compound  symmetry  method  remark  result
Mg3NiSi2O8  No. 166  r2SCAN+U  -  largest atomic moment 1.69 μB; magnetisation 0.00 T; lead of parallel spins over the best other order -8 meV per magnetic atom
K5Ba3O3  No. 129  r2SCAN  the magnetic order is undecided  largest atomic moment 0.02 μB; magnetisation 0.01 T; size of the spin polarisation at Fermi level 2 %
CsFe2As2  No. 139  r2SCAN  -  largest atomic moment 2.97 μB; magnetisation 0.00 T; lead of parallel spins over the best other order -418 meV per magnetic atom
NiGeO3  No. 148  r2SCAN  -  largest atomic moment 1.65 μB; magnetisation 0.00 T; lead of parallel spins over the best other order -4 meV per magnetic atom